{"formula": "GaN in the flat-layer P6_3/mmc-type hexagonal structure (planarity imposed), with Zn on 4.17% and Sn on 4.17% of cation sites", "case": "no applied stress, one SQS realization with cell contents Ga44Zn2Sn2N48", "xc": "r²SCAN+rVV10", "effective CN of N": 3.5, "average bond length lav of N [angstrom]": 1.943}
{"formula": "AlN in the flat-layer P6_3/mmc-type hexagonal structure (planarity imposed), with Li on 12.5% and Hf on 25% of cation sites", "case": "no applied stress, one SQS realization with cell contents Al30Hf12Li6N48", "xc": "r²SCAN+rVV10", "effective CN of N": 4.5, "average bond length lav of N [angstrom]": 2.008}
{"formula": "layered hexagonal (held flat) AlN with Ca on 8.33% of the cation sites and Hf on 8.33% of the cation sites", "case": "clamped to the wurtzite phase's (0001) plane at -1% biaxial strain, one quasi-random Al40Ca4Hf4N48 cell", "xc": "r²SCAN+rVV10", "effective CN of N": 3.2, "average bond length lav of N [angstrom]": 1.835}
{"formula": "GaN in the flat-layer P6_3/mmc-type hexagonal structure (planarity imposed), with Ca on 8.33% and Ti on 8.33% of cation sites", "case": "film constrained in plane to the (0001) net of the wurtzite phase, equibiaxial strain +2%, alloy modeled by one Ga40Ca4Ti4N48 SQS", "xc": "r²SCAN+rVV10", "effective CN of N": 3.3, "average bond length lav of N [angstrom]": 1.921}
{"formula": "Zn/Ge co-doped rocksalt AlN with 8.33% Zn and 8.33% Ge on the cation sites", "case": "no applied stress, one SQS realization with cell contents Al40Zn4Ge4N48", "xc": "r²SCAN+rVV10", "effective CN of N": 5.9, "average bond length lav of N [angstrom]": 2.031}
{"formula": "zinc-blende-type AlN alloyed with In and Y at cation fractions of 12.5% and 12.5%, respectively", "case": "no applied stress, one SQS realization with cell contents Al36In6Y6N48", "xc": "r²SCAN+rVV10", "effective CN of N": 3.6, "average bond length lav of N [angstrom]": 1.939}
{"formula": "AlN in the flat-layer P6_3/mmc-type hexagonal structure (planarity imposed), with Li on 4.17% and Si on 8.33% of cation sites", "case": "no applied stress, one SQS realization with cell contents Al42Si4Li2N48", "xc": "r²SCAN+rVV10", "effective CN of N": 4.6, "average bond length lav of N [angstrom]": 1.931}
{"formula": "Sr/Ge co-doped rocksalt GaN with 4.17% Sr and 4.17% Ge on the cation sites", "case": "no applied stress, one SQS realization with cell contents Ga44Sr2Ge2N48", "xc": "r²SCAN+rVV10", "effective CN of N": 5.7, "average bond length lav of N [angstrom]": 2.110}
{"formula": "nonpolar layered hexagonal Al0.75Sc0.25N with its layers held flat and silicon substituting for 2.08% of the cations and carbon for 2.08% of the anions", "case": "no applied stress, one SQS realization with cell contents Al35Sc12SiCN47", "xc": "r²SCAN+rVV10", "effective CN of N": 4.5, "average bond length lav of N [angstrom]": 1.992, "effective CN of C": 5.0, "average bond length lav of C [angstrom]": 1.956}